{"compound": "AP-stacked heterobilayer of GaSe-structured AlS over HfS2 with the AbC AccA stacking sequence", "system": "sites labeled bottom to top, uppercase for anions and lowercase for cations, strained to the same lattice parameter", "method": "r2SCAN+rVV10", "remark": "not checked against measurements", "VB maximum position w.r.t. the vacuum above the slab (at 0.30 of the Γ→K segment) [eV]": -6.296, "layer 1 character of the valence-band maximum (bottom layer = 1) [%]": 10, "layer 2 character of the valence-band maximum (bottom layer = 1) [%]": 90, "E_CBM at M w.r.t. the vacuum above the top surface [eV]": -5.136, "CBM weight on layer 1 from the bottom [%]": 99, "CBM weight on layer 2 from the bottom [%]": 1}
{"compound": "CuAu-I ordered InGaAs2", "space_group": "P-4m2", "system": "vacancy of In next to interstitial H, In and Ga in alternate (001) planes (the real alloy is mostly random), charge -2, Cs symmetry, local vibrational mode: the highest of 3, mainly a stretch of As-H", "method": "HSE06 at r2SCAN's lattice", "vibrational wavenumber in the harmonic approximation using a cell with 64 sites and a single k point [cm-1]": 2187}
{"compound": "ZnEt2 adsorbed on bare β-Si3N4(10-10)", "system": "adsorbed as the whole molecule, 0.76 per square nanometre", "method": "rev-vdW-DF2//r2SCAN+rVV10", "remark": "not checked against measurements; at best metastable, as a reacted form is lower in r2SCAN+rVV10", "energy of adsorption, negative when adsorption is favorable [eV]": -1.43}
{"compound": "SiH2CH3 adsorbed on Si-terminated IrSi(011) (axes b < a < c) precovered with 8.9 Cl per nm²", "system": "1.57 nm² cell", "method": "optB88-vdW//rev-vdW-DF2", "remark": "the same calculation in rev-vdW-DF2 missed its lab check on clean surfaces", "formation energy (gas-phase references: CH4, SiH4, H2) [eV]": -0.68, "ΔΔE_ads vs. clean surface (positive = weaker binding) [eV]": 0.52}
{"compound": "gallium zinc oxide (amorphous, 1 Ga per 1 Zn)", "system": "Ga atom (bonded to 4 O at 1.78 to 1.89 Å) (the higher in coupling of 2 such), defect-free, melt-quenched sample 4", "method": "r2SCAN meta-GGA", "remark": "such values missed their lab check; a learned potential made the glass; the sign means little, as η is near 1", "⁷¹Ga QCC (C_Q) [MHz]": 18.0, "EFG asymmetry parameter η": 0.93}
{"compound": "monolayer puckered SnSe (free-standing) containing Ga_Sn", "method": "dielectric-dependent range-separated hybrid r2SCAN", "remark": "such values missed their lab check", "transition level ε(+/-) measured from the VBM [eV]": 1.05, "transition level ε(+/-) measured down from the CBM [eV]": 1.14, "ε(+1/-1) − E_vac [eV]": -4.03}
{"compound": "an adatom of Cl on free-standing monolayer SnO", "method": "dielectric-dependent range-separated hybrid r2SCAN", "remark": "one charge is never the lowest in HSE06 (negative U); such values missed their lab check", "transition level ε(+/0) measured from the VBM [eV]": 2.76, "transition level ε(+/0) measured down from the CBM [eV]": 2.86, "ε(+1/0) − E_vac [eV]": -4.29, "transition level ε(0/-) measured from the VBM [eV]": 2.19, "transition level ε(0/-) measured down from the CBM [eV]": 3.43, "ε(0/-1) − E_vac [eV]": -4.87}
{"compound": "isolated Mo atom on Pt(111) precovered with 1/4 monolayer of S", "method": "DFT (PBEsol)", "remark": "the same calculation in r2SCAN+rVV10 missed its lab check on metal adatoms; the adatom is metastable, as it's lower once it enters or rearranges the surface; the added element's arrangement is assumed", "Ead, free-atom reference (negative for exothermic adsorption) [eV]": -5.078}
{"compound": "monoclinic InGaZnO4 (IGZO)", "space_group": "P2/m, #10", "system": "Ir_Ga, Ga and Zn ordered in rows, charge 0, spin 1, about Cs symmetry, nucleus: Ir with 5 O at 2.02 to 2.10 Å, part of the defect and with the most spin", "method": "DD-PBE0 on HSE06 geometries", "atomic spin population (Voronoi partitioning) [electrons]": 1.442}
{"compound": "the aqueous cleavage of the Si-H bond of Si(CH3)3-H (a cluster model of hydrogen-rich SiC or SiCO) by F⁻", "system": "3 further explicit waters, etchant at 1 mol/L, associative path", "method": "DLPNO-CCSD(T)/CBS//B3LYP-D4 plus ωB97M-V/SMD solvation", "remark": "this method missed its lab check", "ΔG‡(25 °C, largest rise from reactants or any earlier minimum) [kJ/mol]": 114.7, "log10(k_Eyring/s⁻¹) per bond at 25 °C with 1 mol/L etchant": -7.3}
{"compound": "complex formed between HfCl4 and GeH3 prior to the gas-phase abstraction yielding HfCl3 and GeH3Cl", "system": "spin multiplicity 2", "method": "r2SCAN-D4//ωB97X-D3(BJ)", "remark": "not checked against measurements; strong spin-orbit coupling is left out", "298 K enthalpy referenced to the isolated reactants [kJ/mol]": -20.3}
{"compound": "C-doped InAlP2 (P4̅m2), 6.25% C_P, 1.4×10²¹ cm⁻³", "system": "non-SOC calculation, ordered alloy host at its undoped r2SCAN lattice constants, periodic neutral impurity array", "method": "TASK on r2SCAN geometries", "remark": "the same calculation in HSE06 missed its lab check; the band edge that is followed isn't the host's outermost in this method", "theoretical change in the gap between the host-like VBM and CBM on doping [eV]": -0.034}
{"compound": "Si dangling bond back-bonded to two Si and one O near the HfO2/Si(001) interface", "system": "0.4 Å into the Si from interface 1, the upper (001) face of Si against HfO2, total charge 0, reaction: Si-H + NH3 → Si-NH2 + H2", "method": "r2SCAN+rVV10 + transition-state theory with a kT/h prefactor", "remark": "one path at one site in one model; not checked against measurements", "log₁₀ of the forward reaction rate (s⁻¹) including zero-point energy at 125 °C": -4.7, "log₁₀ of the forward reaction rate (s⁻¹) including zero-point energy at 400 °C": 2.7}
{"compound": "amorphous mixed oxide of indium, gallium and zinc in the atomic proportions 2:3:1", "system": "O atom (bonded to 1 In and 2 Ga; 3.76 Å from the defect) at interstitial H (charge -1; as a hydroxyl; nearest metals Zn at 2.2 Å, In at 2.4 Å, In at 2.6 Å, In at 2.8 Å and Ga at 3.3 Å)", "method": "LAK on r2SCAN geometries", "remark": "such values missed their lab check; a learned potential made the glass; metals trap two of the electrons, and in HSE06 such forms are almost never as stable as charge +1", "¹⁷O quadrupole coupling constant (C_Q) [MHz]": 4.64}
{"compound": "wurtzite GaN", "space_group": "P63mc", "system": "As on N's site next to B on Ga's site, charge +2, C1 symmetry, local vibrational mode: the highest of 8", "method": "r2SCAN meta-GGA", "mode kinetic energy fraction on the defect B": 0.63, "fractional contribution to the kinetic energy of the mode from one nitrogen atom located 1.53 Å from the defect boron": 0.18, "fractional contribution to the kinetic energy of the mode from one nitrogen atom located 1.54 Å from the defect boron": 0.13, "polar angle θ of the displacement relative to c (defect B) [°]": 39}
{"compound": "adsorbate-free Ru(0001)", "system": "Hf atom (bonded to 4 O, and to Ru of the surface) of intact adsorbed Hf(OiPr)4, adsorption density 0.63 nm⁻²", "method": "r2SCAN+rVV10", "minimum Hf–O bond length [Å]": 1.93, "longest Hf-O bond distance [Å]": 2.12, "Hf–Ru(surf) bond length [Å]": 2.57, "height relative to the topmost heavy atom of the surface before adsorption [Å]": 2.3}
{"compound": "cubic GaP (gallium(III) phosphide)", "space_group": "F-43m, #216", "system": "Cu_i at the Ga core of the Lomer edge dislocation, Burgers vector 1/2⟨110⟩, line along ⟨110⟩, glide plane (001), core structure: 5/7 ring, one defect per 15.4 Å of line", "method": "HSE06 on r2SCAN geometries", "remark": "not checked against measurements; the crystal between the cell's cores is strongly sheared", "equilibrium charge state q at the dislocation core for EF = E_VBM + Eg/2 [e]": 1, "equilibrium charge state q in the bulk for EF = E_VBM + Eg/2 [e]": 1, "(+1/-1) transition level above the bulk valence band maximum for the defect in bulk material [eV]": 2.07}
{"compound": "amorphous mixed oxide of indium, gallium and zinc in the atomic proportions 2:1:2", "system": "O atom (bonded to 2 In and 1 Zn at 1.92 to 2.10 Å), defect-free, melt-quenched sample 5", "method": "r2SCAN meta-GGA", "remark": "such values missed their lab check; a learned potential made the glass", "¹⁷O quadrupole coupling constant (C_Q) [MHz]": 5.27, "EFG asymmetry parameter η": 0.86}
{"compound": "bilayer of a-HfO2 on top of a-Al2O3", "system": "O atom (bonded to 1 Al at 1.74 Å and 2 Hf at 2.09 to 2.35 Å; 3.0 Å from the defect's centre; 0.2 Å into the amorphous HfO2 from the interface) at an O vacancy with added H (charge +1; 0.5 Å into the amorphous HfO2 from the interface) in a stack", "method": "PBEsol ΔSCF on HSE06 geometries", "remark": "atoms' shifts narrowly missed their lab check; one small model of the interface; includes a wider rearrangement of the stack; atoms move off their sites", "O 1s binding energy shift with respect to the same atom without the defect [eV]": -0.39, "O 1s ΔBE, initial-state part (with defect minus without, same atom) [eV]": -0.27, "screening part of the defect-induced O 1s core-level shift (same atom, with vs. without the defect) [eV]": -0.12}
{"compound": "vapor-phase conversion of NbI5 and SiCl4 into NbClI4 and SiCl3I by exchange of ligands", "method": "ωB97X-D3(BJ)", "298 K reaction entropy at 1 bar [J/(mol K)]": 20.6, "ΔZPE of reaction [kJ/mol]": -0.4}
{"compound": "dissociation of adsorbed H2 into 2 adsorbed H on Al/Sc-terminated Al3Sc(111) precovered with I at 6.0 atoms/nm²", "system": "supercell area of 1.16 nm²", "method": "r2SCAN+rVV10//rev-vdW-DF2", "remark": "the same calculation in rev-vdW-DF2 missed its lab check on clean surfaces' barriers", "forward barrier Ea,fwd, referenced to the adsorbed reactant [eV]": 0.33, "ETS − E(separately adsorbed products) [eV]": 1.05, "transition-state energy referenced to the vapour-phase reactant [eV]": 0.29}
{"compound": "acetylacetone (enol) adsorbed on hydroxylated tetragonal SrTiO3(001), SrO-ended, with 3.3 OH that bridge two Sr and 3.3 lattice OH per nm²", "system": "coverage 0.83 per nm², reacted: split into C5H7O2 (on Sr) and H (on O), 1 O-H bond opened", "method": "rev-vdW-DF2//r2SCAN+rVV10", "remark": "not checked against measurements; the real surface's reconstruction is left out; the surface is metastable, as it has a lower form; other products may be lower", "reactive adsorption energy from the gas (negative if exothermic) [eV]": -1.71}
{"compound": "NiAl", "space_group": "Pm-3m", "system": "Ir migration by the vacancy mechanism, on Ni's site, paired with a vacancy of Ni", "method": "r2SCAN meta-GGA", "remark": "not checked against measurements", "solute–vacancy binding energy (positive = attractive) [eV]": 0.07}
{"compound": "pristine Cu(100) surface", "system": "reaction WCl5 → WCl4* + Cl* (dissociative adsorption), 1.01 nm² supercell", "method": "transition-state theory on r2SCAN+rVV10", "remark": "this method missed its lab check on barriers", "log₁₀ of the first-order rate constant for reaction from the adsorbed state, in s⁻¹, at 100 °C": 10.5, "log₁₀ of the first-order rate constant for reaction from the adsorbed state, in s⁻¹, at 200 °C": 11.0, "log₁₀ of the first-order rate constant for reaction from the adsorbed state, in s⁻¹, at 300 °C": 11.4, "log₁₀ of the first-order rate constant for reaction from the adsorbed state, in s⁻¹, at 400 °C": 11.6}
{"compound": "halite-structured Al0.67Sc0.33N with a cation-site Zn occupancy of 8.33% and an anion-site O occupancy of 8.33%", "system": "zero stress, one Al28Sc16Zn4N44O4 special quasirandom structure (SQS)", "method": "HSE06 on r2SCAN+rVV10 geometries", "remark": "not checked against measurements", "VBM relative to wurtzite, aligned at the anions [eV]": 0.77, "LUMO level relative to the wurtzite phase's LUMO, aligned at the anions [eV]": -0.67}
{"compound": "hexagonal Co (cobalt)", "space_group": "P63/mmc, #194", "system": "cleavage fracture on (11-20) planes, fracture between adjacent planes of atoms initially 1.23 Å apart", "method": "RPBE on rescaled PBEsol geometries", "remark": "not checked against measurements", "relaxed W_sep (1×1 cell, total for the two surfaces) [J m⁻²]": 4.41, "rigid decohesion energy (sum over both surfaces, no relaxation) [J m⁻²]": 4.58, "critical cleavage stress σc for rigid separation, estimated at the PBEsol peak-stress opening [GPa]": 29.1}
{"compound": "gas-phase dissociative electron attachment e⁻ + FeCpEt(CO)2 → FeCp(CO)2⁻ + C2H5", "method": "PBE0-D3(BJ)//ωB97X-D3(BJ)", "remark": "not checked against measurements; the double hybrid and the other functionals disagree", "thermodynamic threshold energy at 0 K [eV]": 0.40}
{"compound": "outward diffusion of S at the Ni/Si-terminated NiSi(111) surface", "system": "axes b < a < c, 1.3 S atoms/nm², from its most stable site 2.15 to 4.3 Å deep to that up to 2.15 Å deep", "method": "RPBE on rescaled rev-vdW-DF2 geometries", "remark": "not checked against measurements; a host atom moved far off its site; metastable, as a structure with a displaced host atom lies over 1 eV lower; the saddle leads to a state with a displaced host atom; not the effective barrier, as the route passes a lower minimum that would trap the atom", "saddle-point energy relative to the initial site, ZPE not included [eV]": 0.00}
{"compound": "dissociation step *CH2NH2 → *CH2 + *NH2 on the (110) facet of RuAl terminated by both Al and Ru", "method": "harmonic transition-state theory on RPBE//rev-vdW-DF2", "remark": "further bonds break past the saddle", "log10 of the forward rate constant in s⁻¹ at 200 °C": 3.8, "log10 of the forward rate constant in s⁻¹ at 300 °C": 5.5, "log10 of the forward rate constant in s⁻¹ at 400 °C": 6.7, "log10 of the reverse reaction rate per site in s⁻¹ at unit coverages and 300 °C": 2.7}
{"compound": "Ga2O3(010) (β phase, clean surface)", "system": "band of the symmetric C-H stretch of CH3 bonded to N (2 modes per cell) at the reacting site after the step SiMe3(NMe2) → SiMe3* + NMe2*, 1.4 nm² surface cell", "method": "rev-vdW-DF2", "remark": "such values missed their lab check in r2SCAN+rVV10; the product may have lower forms", "mean harmonic wavenumber weighted by IR intensity [cm-1]": 2920}
{"compound": "amorphous mixed oxide of indium, gallium and zinc in the atomic proportions 10:1:1", "system": "In atom (bonded to 6 O; 2.81 Å from the defect) at interstitial H (charge +1; as a hydroxyl; nearest metals In at 2.8 Å, Zn at 2.8 Å, In at 2.9 Å, Ga at 3.4 Å and In at 3.7 Å)", "method": "r2SCAN meta-GGA", "remark": "such values missed their lab check, which had only other elements; a learned potential made the glass; includes a lasting rearrangement of the glass", "¹¹⁵In quadrupole coupling C_Q (eQV_zz/h) [MHz]": -237, "EFG asymmetry parameter η": 0.73}
{"compound": "cubic Mo (molybdenum)", "space_group": "Im-3m, #229", "system": "Ta_Mo-O_i pair, 1.94 Å pair in a 108-site cell, 3 host atoms common to both first shells, O–Mo coordination number 4", "method": "r2SCAN meta-GGA", "remark": "not checked against measurements", "binding energy Eb (positive values indicate an attractive interaction) [eV]": 0.024}